Relaxed structures from a DFT study of Al(CH3)2 adsorbed on Al-terminated Al3Ti(110) precovered with 6.4 I per nm²

They can include metastable forms and reference structures, such as a clean host or a free molecule. Learned potentials proposed many of the starting structures, and made any amorphous part.

A slab (Al67C2H6I9Ti18), relaxed in rev-vdW-DF2 with the first 48 atoms held:
102
Lattice="10.842 0 0 -2.7105 12.9145 0 0 0 27.5" pbc="T T F"
Al 1.355 2.152 6
Al 4.066 2.152 6
Al 6.776 2.152 6
Al 9.487 2.152 6
Al -1.355 6.457 6
Al 1.355 6.457 6
Al 4.066 6.457 6
Al 6.776 6.457 6
Al -1.355 10.762 6
Al 1.355 10.762 6
Al 4.066 10.762 6
Al 6.776 10.762 6
Al 0 0 7.355
Ti 2.711 0 7.355
Al 5.421 0 7.355
Ti 8.132 0 7.355
Ti 0 4.305 7.355
Al 2.71 4.305 7.355
Ti 5.421 4.305 7.355
Al 8.132 4.305 7.355
Al 0 8.61 7.355
Ti 2.711 8.61 7.355
Al 5.421 8.61 7.355
Ti 8.131 8.61 7.355
Al 1.355 2.152 8.71
Al 4.066 2.152 8.71
Al 6.776 2.152 8.71
Al 9.487 2.152 8.71
Al -1.355 6.457 8.71
Al 1.355 6.457 8.71
Al 4.066 6.457 8.71
Al 6.776 6.457 8.71
Al -1.355 10.762 8.71
Al 1.355 10.762 8.71
Al 4.066 10.762 8.71
Al 6.776 10.762 8.71
Ti 0 0 10.066
Al 2.711 0 10.066
Ti 5.421 0 10.066
Al 8.132 0 10.066
Al 0 4.305 10.066
Ti 2.71 4.305 10.066
Al 5.421 4.305 10.066
Ti 8.132 4.305 10.066
Ti 0 8.61 10.066
Al 2.711 8.61 10.066
Ti 5.421 8.61 10.066
Al 8.131 8.61 10.066
Al 1.374 2.138 11.382
Al 4.07 2.149 11.373
Al 9.487 2.144 11.426
Al 6.759 2.157 11.366
Al 1.366 6.448 11.41
Al 6.785 6.445 11.365
Al 9.479 6.44 11.371
Al 4.081 6.461 11.405
Al -1.365 10.773 11.369
Al 1.346 10.754 11.421
Al 4.07 10.793 11.396
Al 6.788 10.773 11.36
Ti 0.017 4.31 12.714
Ti 2.718 8.589 12.727
Ti 8.157 8.584 12.722
Ti 5.434 4.349 12.84
Ti -0.014 12.887 12.841
Al 10.817 0.012 12.937
Al 8.16 4.317 12.887
Al 5.446 8.589 12.932
Al 2.682 12.889 12.911
Ti 5.402 12.912 12.851
Al 2.723 4.346 12.977
Al 0.023 8.589 12.989
Al 6.831 2.109 13.981
Al 4.062 2.151 13.99
Al 1.291 2.26 14.011
Al -1.321 10.746 14.041
Al 6.766 10.731 14.011
Al -1.276 6.415 14.054
Al 6.798 6.466 14.065
Al 4.026 10.632 14.051
Al 9.5 2.228 14.237
Al 1.392 6.439 14.193
Al 4.074 6.549 14.165
Al 1.365 10.677 14.209
I 2.513 0.872 15.979
I 5.6 3.428 15.988
I 4.617 12.324 15.999
I 8.256 6.382 16.413
I 8.104 10.554 16.362
I 4.592 7.687 16.734
I 9.546 2.349 16.843
I 1.285 5.455 16.829
I 1.187 10.165 16.765
H 3.97 3.89 18.612
Al 3.136 6.354 18.586
C 4.117 4.783 19.237
H 1.732 8.431 19.241
H 5.2 4.976 19.3
C 2.336 7.685 19.774
H 3.768 4.535 20.253
H 3.116 8.222 20.338
H 1.686 7.183 20.509

A slab (Al67C2H6I9Ti18), relaxed in rev-vdW-DF2 with the first 48 atoms held:
102
Lattice="10.842 0 0 -2.7105 12.9145 0 0 0 27.5" pbc="T T F"
Al 1.355 2.152 6
Al 4.066 2.152 6
Al 6.776 2.152 6
Al 9.487 2.152 6
Al -1.355 6.457 6
Al 1.355 6.457 6
Al 4.066 6.457 6
Al 6.776 6.457 6
Al -1.355 10.762 6
Al 1.355 10.762 6
Al 4.066 10.762 6
Al 6.776 10.762 6
Al 0 0 7.355
Ti 2.711 0 7.355
Al 5.421 0 7.355
Ti 8.132 0 7.355
Ti 0 4.305 7.355
Al 2.71 4.305 7.355
Ti 5.421 4.305 7.355
Al 8.132 4.305 7.355
Al 0 8.61 7.355
Ti 2.711 8.61 7.355
Al 5.421 8.61 7.355
Ti 8.131 8.61 7.355
Al 1.355 2.152 8.71
Al 4.066 2.152 8.71
Al 6.776 2.152 8.71
Al 9.487 2.152 8.71
Al -1.355 6.457 8.71
Al 1.355 6.457 8.71
Al 4.066 6.457 8.71
Al 6.776 6.457 8.71
Al -1.355 10.762 8.71
Al 1.355 10.762 8.71
Al 4.066 10.762 8.71
Al 6.776 10.762 8.71
Ti 0 0 10.066
Al 2.711 0 10.066
Ti 5.421 0 10.066
Al 8.132 0 10.066
Al 0 4.305 10.066
Ti 2.71 4.305 10.066
Al 5.421 4.305 10.066
Ti 8.132 4.305 10.066
Ti 0 8.61 10.066
Al 2.711 8.61 10.066
Ti 5.421 8.61 10.066
Al 8.131 8.61 10.066
Al 6.789 2.149 11.347
Al 1.357 6.445 11.339
Al 1.346 2.149 11.423
Al 9.472 2.147 11.368
Al 4.083 6.45 11.408
Al -1.355 6.467 11.361
Al 6.799 6.471 11.351
Al 4.041 10.734 11.409
Al -1.353 10.776 11.408
Al 6.756 10.75 11.39
Al 4.076 2.162 11.454
Al 1.349 10.775 11.548
Ti 2.735 8.565 12.741
Ti 8.107 0.008 12.827
Ti 2.713 0.051 12.766
Ti 0.021 4.285 12.829
Ti 5.446 4.333 12.765
Al -0.009 8.585 12.848
Ti 8.153 8.645 12.822
Al 0.002 0.018 12.918
Al 2.722 4.254 12.928
Al 8.159 4.305 12.872
Al 5.431 8.622 12.893
Al 2.687 12.909 12.955
Al 6.673 2.239 13.901
Al 6.723 6.381 13.915
Al 1.437 6.483 13.934
Al 9.563 2.233 13.99
Al -1.315 6.435 13.973
Al 4.077 6.472 14.14
Al -1.272 10.832 14.121
Al 4.164 10.807 14.101
Al 6.858 10.775 14.11
Al 1.361 2.034 14.226
Al 4.044 2.313 14.293
Al 0.844 12.252 15.187
I 2.14 9.585 15.349
Al 5.464 4.284 15.613
I 8.054 1.092 15.848
I 7.981 7.633 15.884
I 0.293 5.337 16.076
C 3.871 3.144 16.361
H 2.976 3.78 16.391
H 3.52 2.103 16.471
H 7.944 4.248 16.529
I 5.716 10.427 16.546
I 0.796 1.576 16.794
I 4.136 6.595 16.846
I -1.12 10.682 16.819
C 6.931 4.253 16.96
H 4.392 3.242 17.334
I 2.149 12.771 17.386
H 6.831 3.352 17.588
H 6.851 5.128 17.623

A slab (Al67C2H6I9Ti18), relaxed in rev-vdW-DF2 with the first 48 atoms held:
102
Lattice="10.842 0 0 -2.7105 12.9145 0 0 0 27.5" pbc="T T F"
Al 1.355 2.152 6
Al 4.066 2.152 6
Al 6.776 2.152 6
Al 9.487 2.152 6
Al -1.355 6.457 6
Al 1.355 6.457 6
Al 4.066 6.457 6
Al 6.776 6.457 6
Al -1.355 10.762 6
Al 1.355 10.762 6
Al 4.066 10.762 6
Al 6.776 10.762 6
Al 0 0 7.355
Ti 2.711 0 7.355
Al 5.421 0 7.355
Ti 8.132 0 7.355
Ti 0 4.305 7.355
Al 2.71 4.305 7.355
Ti 5.421 4.305 7.355
Al 8.132 4.305 7.355
Al 0 8.61 7.355
Ti 2.711 8.61 7.355
Al 5.421 8.61 7.355
Ti 8.131 8.61 7.355
Al 1.355 2.152 8.71
Al 4.066 2.152 8.71
Al 6.776 2.152 8.71
Al 9.487 2.152 8.71
Al -1.355 6.457 8.71
Al 1.355 6.457 8.71
Al 4.066 6.457 8.71
Al 6.776 6.457 8.71
Al -1.355 10.762 8.71
Al 1.355 10.762 8.71
Al 4.066 10.762 8.71
Al 6.776 10.762 8.71
Ti 0 0 10.066
Al 2.711 0 10.066
Ti 5.421 0 10.066
Al 8.132 0 10.066
Al 0 4.305 10.066
Ti 2.71 4.305 10.066
Al 5.421 4.305 10.066
Ti 8.132 4.305 10.066
Ti 0 8.61 10.066
Al 2.711 8.61 10.066
Ti 5.421 8.61 10.066
Al 8.131 8.61 10.066
Al 1.351 2.154 11.412
Al 4.071 2.183 11.396
Al 6.787 2.171 11.364
Al 9.481 2.172 11.365
Al -1.341 6.445 11.375
Al 1.356 6.455 11.377
Al 4.052 6.463 11.369
Al 6.78 6.455 11.436
Al -1.357 10.749 11.37
Al 1.356 10.746 11.414
Al 4.083 10.746 11.41
Al 6.796 10.754 11.352
Ti 2.735 -0.001 12.695
Ti 5.437 12.897 12.705
Ti -0.008 4.27 12.845
Ti 5.406 4.288 12.843
Ti 2.735 8.646 12.834
Ti 8.151 8.622 12.829
Al 0.017 0.012 12.885
Al 2.687 4.28 12.902
Al 8.109 4.298 12.923
Al 0.033 8.641 12.966
Al 5.441 8.617 12.959
Al 2.74 12.863 12.988
Al 4.028 2.001 14.037
Al 6.778 2.099 14.025
Al 9.517 2.12 14.048
Al 4.138 6.394 13.984
Al 1.369 6.454 14.002
Al 9.441 6.524 13.999
Al -1.236 10.908 13.971
Al 6.726 10.853 13.955
Al 1.367 2.045 14.214
Al 1.377 10.801 14.201
Al 4.088 10.797 14.189
Al 6.79 6.447 14.256
I 8.202 9.727 15.916
I 4.574 3.674 15.986
I -0.192 5.14 15.967
I 2.933 7.572 16.056
I 8.142 2.078 16.387
I 1.221 1.455 16.763
I 6.859 6.434 16.892
I 0.801 10.724 16.984
I 4.754 10.967 16.955
H 5.186 1.116 17.753
Al 2.736 11.619 18.62
C 5.276 0.647 18.744
H 4.372 0.913 19.316
H 6.141 1.099 19.256
H 2.915 9.311 19.768
C 2.841 10.353 20.111
H 3.722 10.563 20.739
H 1.951 10.434 20.755

A slab (Al67C2H6I9Ti18), relaxed in rev-vdW-DF2 with the first 48 atoms held:
102
Lattice="10.842 0 0 -2.7105 12.9145 0 0 0 27.5" pbc="T T F"
Al 1.355 2.152 6
Al 4.066 2.152 6
Al 6.776 2.152 6
Al 9.487 2.152 6
Al -1.355 6.457 6
Al 1.355 6.457 6
Al 4.066 6.457 6
Al 6.776 6.457 6
Al -1.355 10.762 6
Al 1.355 10.762 6
Al 4.066 10.762 6
Al 6.776 10.762 6
Al 0 0 7.355
Ti 2.711 0 7.355
Al 5.421 0 7.355
Ti 8.132 0 7.355
Ti 0 4.305 7.355
Al 2.71 4.305 7.355
Ti 5.421 4.305 7.355
Al 8.132 4.305 7.355
Al 0 8.61 7.355
Ti 2.711 8.61 7.355
Al 5.421 8.61 7.355
Ti 8.131 8.61 7.355
Al 1.355 2.152 8.71
Al 4.066 2.152 8.71
Al 6.776 2.152 8.71
Al 9.487 2.152 8.71
Al -1.355 6.457 8.71
Al 1.355 6.457 8.71
Al 4.066 6.457 8.71
Al 6.776 6.457 8.71
Al -1.355 10.762 8.71
Al 1.355 10.762 8.71
Al 4.066 10.762 8.71
Al 6.776 10.762 8.71
Ti 0 0 10.066
Al 2.711 0 10.066
Ti 5.421 0 10.066
Al 8.132 0 10.066
Al 0 4.305 10.066
Ti 2.71 4.305 10.066
Al 5.421 4.305 10.066
Ti 8.132 4.305 10.066
Ti 0 8.61 10.066
Al 2.711 8.61 10.066
Ti 5.421 8.61 10.066
Al 8.131 8.61 10.066
Al -1.347 6.448 11.337
Al -1.336 10.78 11.311
Al 1.332 2.143 11.387
Al 9.457 2.117 11.407
Al 4.062 2.17 11.405
Al 1.337 6.446 11.374
Al 4.062 6.457 11.421
Al 6.786 6.457 11.428
Al 1.344 10.774 11.385
Al 4.077 10.757 11.372
Al 6.759 2.154 11.544
Al 6.811 10.763 11.479
Ti 2.721 8.582 12.727
Ti 5.441 12.862 12.748
Ti 2.737 0.03 12.824
Ti -0.036 4.307 12.824
Ti 5.412 4.362 12.767
Ti 8.186 8.622 12.773
Al 0 0.02 12.869
Al 2.703 4.35 12.933
Al 8.093 4.257 12.931
Al 0.035 8.6 12.879
Al 2.708 12.838 12.863
Al 5.437 8.595 12.974
Al -1.391 10.743 13.838
Al 9.359 6.493 13.874
Al 1.426 6.556 14.017
Al 1.467 10.65 14.048
Al 1.436 2.18 14.1
Al 4.162 2.223 14.103
Al 9.58 2.196 14.105
Al 4.123 10.7 14.063
Al 4.049 6.408 14.24
Al 6.715 6.511 14.176
Al 6.813 10.769 14.34
Al 6.183 3.739 15.238
I 7.567 0.963 15.33
Al 8.657 8.655 15.489
I -0.125 12.024 15.791
I -0.145 5.44 15.875
C 7.056 11.182 16.307
H 7.278 12.256 16.387
I 0.332 1.893 16.566
I 3.291 10.411 16.576
H 0.181 8.842 16.651
I 4.256 2.179 16.806
I 3.382 6.063 16.783
I 6.549 7.703 16.756
H 6.113 10.979 16.835
H 7.853 10.661 16.859
C -0.871 8.783 16.973
I 7.554 4.101 17.406
H -0.988 7.888 17.605
H -1.081 9.657 17.61

A slab (Al67C2H6I9Ti18), relaxed in rev-vdW-DF2 with the first 48 atoms held:
102
Lattice="10.842 0 0 -2.7105 12.9145 0 0 0 27.5" pbc="T T F"
Al 1.355 2.152 6
Al 4.066 2.152 6
Al 6.776 2.152 6
Al 9.487 2.152 6
Al -1.355 6.457 6
Al 1.355 6.457 6
Al 4.066 6.457 6
Al 6.776 6.457 6
Al -1.355 10.762 6
Al 1.355 10.762 6
Al 4.066 10.762 6
Al 6.776 10.762 6
Al 0 0 7.355
Ti 2.711 0 7.355
Al 5.421 0 7.355
Ti 8.132 0 7.355
Ti 0 4.305 7.355
Al 2.71 4.305 7.355
Ti 5.421 4.305 7.355
Al 8.132 4.305 7.355
Al 0 8.61 7.355
Ti 2.711 8.61 7.355
Al 5.421 8.61 7.355
Ti 8.131 8.61 7.355
Al 1.355 2.152 8.71
Al 4.066 2.152 8.71
Al 6.776 2.152 8.71
Al 9.487 2.152 8.71
Al -1.355 6.457 8.71
Al 1.355 6.457 8.71
Al 4.066 6.457 8.71
Al 6.776 6.457 8.71
Al -1.355 10.762 8.71
Al 1.355 10.762 8.71
Al 4.066 10.762 8.71
Al 6.776 10.762 8.71
Ti 0 0 10.066
Al 2.711 0 10.066
Ti 5.421 0 10.066
Al 8.132 0 10.066
Al 0 4.305 10.066
Ti 2.71 4.305 10.066
Al 5.421 4.305 10.066
Ti 8.132 4.305 10.066
Ti 0 8.61 10.066
Al 2.711 8.61 10.066
Ti 5.421 8.61 10.066
Al 8.131 8.61 10.066
Al 4.073 2.14 11.377
Al 6.761 2.145 11.384
Al 1.356 2.158 11.414
Al 9.469 2.173 11.406
Al 1.354 6.461 11.429
Al 4.082 6.451 11.367
Al 6.77 6.466 11.373
Al 9.468 6.476 11.378
Al 1.344 10.748 11.358
Al 4.059 10.735 11.387
Al -1.347 10.753 11.369
Al 6.785 10.777 11.415
Ti 2.685 0.04 12.723
Ti 8.127 0.04 12.727
Ti -0.011 4.284 12.738
Ti 5.401 4.264 12.812
Ti 2.722 8.629 12.846
Ti 8.14 8.645 12.84
Al 5.398 0.024 12.874
Al 8.117 4.291 12.945
Al 0.019 8.608 12.94
Al 5.441 8.637 12.904
Al 10.826 0.062 12.995
Al 2.679 4.28 12.979
Al -1.3 6.366 14.01
Al 4.002 6.513 13.979
Al 6.761 6.457 13.995
Al -1.398 10.798 14.03
Al 1.348 10.82 14.009
Al 4.098 10.913 14.036
Al 4.038 2.098 14.1
Al 6.79 2.094 14.108
Al 1.329 2.169 14.238
Al 9.463 2.207 14.187
Al 1.336 6.418 14.214
Al 6.763 10.844 14.18
I 5.175 5.245 16.025
I 8.288 7.784 15.955
I 3.438 9.229 15.972
I 5.456 1.348 16.409
I -0.034 10.965 16.362
I 8.832 3.478 16.718
I 6.793 11.447 16.716
I 1.224 6.25 16.802
I 1.646 1.943 17.006
Al -0.368 2.669 18.701
H 8.991 0.549 18.909
C 9.712 1.076 19.547
H 1.263 4.513 19.524
H -0.411 5.088 19.618
H 10.492 0.355 19.841
C 0.234 4.208 19.76
H 9.187 1.387 20.466
H 0.197 3.935 20.827

A slab (Al66I9Ti18), relaxed in rev-vdW-DF2 with the first 48 atoms held:
93
Lattice="10.842 0 0 -2.7105 12.9145 0 0 0 27.5" pbc="T T F"
Al 1.355 2.152 6
Al 4.066 2.152 6
Al 6.776 2.152 6
Al 9.487 2.152 6
Al -1.355 6.457 6
Al 1.355 6.457 6
Al 4.066 6.457 6
Al 6.776 6.457 6
Al -1.355 10.762 6
Al 1.355 10.762 6
Al 4.066 10.762 6
Al 6.776 10.762 6
Al 0 0 7.355
Ti 2.711 0 7.355
Al 5.421 0 7.355
Ti 8.132 0 7.355
Ti 0 4.305 7.355
Al 2.71 4.305 7.355
Ti 5.421 4.305 7.355
Al 8.132 4.305 7.355
Al 0 8.61 7.355
Ti 2.711 8.61 7.355
Al 5.421 8.61 7.355
Ti 8.131 8.61 7.355
Al 1.355 2.152 8.71
Al 4.066 2.152 8.71
Al 6.776 2.152 8.71
Al 9.487 2.152 8.71
Al -1.355 6.457 8.71
Al 1.355 6.457 8.71
Al 4.066 6.457 8.71
Al 6.776 6.457 8.71
Al -1.355 10.762 8.71
Al 1.355 10.762 8.71
Al 4.066 10.762 8.71
Al 6.776 10.762 8.71
Ti 0 0 10.066
Al 2.711 0 10.066
Ti 5.421 0 10.066
Al 8.132 0 10.066
Al 0 4.305 10.066
Ti 2.71 4.305 10.066
Al 5.421 4.305 10.066
Ti 8.132 4.305 10.066
Ti 0 8.61 10.066
Al 2.711 8.61 10.066
Ti 5.421 8.61 10.066
Al 8.131 8.61 10.066
Al 1.37 2.135 11.383
Al 4.069 2.157 11.376
Al 6.756 2.161 11.368
Al 9.48 2.15 11.425
Al 1.363 6.435 11.408
Al 9.467 6.442 11.367
Al 4.086 6.469 11.404
Al 6.78 6.451 11.386
Al -1.37 10.771 11.364
Al 1.345 10.759 11.42
Al 4.075 10.794 11.391
Al 6.787 10.769 11.358
Ti 0.005 4.307 12.74
Ti 2.712 8.591 12.722
Ti 8.143 8.59 12.731
Ti 5.432 4.359 12.834
Ti -0.014 12.899 12.844
Ti 8.111 0.009 12.85
Al 10.816 0.026 12.931
Al 2.719 4.339 12.94
Al 8.151 4.329 12.903
Al 5.436 8.6 12.902
Al 2.684 12.892 12.923
Al 0.016 8.609 12.972
Al 6.826 2.127 13.984
Al 4.058 2.155 13.994
Al 1.302 2.27 14.03
Al 4.011 10.615 14.045
Al -1.31 10.776 14.007
Al 6.749 10.751 13.993
Al -1.31 6.473 14.052
Al 9.493 2.225 14.242
Al 1.366 6.482 14.166
Al 4.053 6.521 14.166
Al 6.779 6.502 14.157
Al 1.36 10.683 14.212
I 2.48 0.815 15.969
I 5.545 3.408 15.998
I 4.741 12.243 15.985
I 8.154 10.254 16.261
I 8.369 6.162 16.434
I 1.44 5.355 16.523
I 4.728 7.548 16.509
I 9.57 2.268 16.845
I 1.269 10.121 16.757
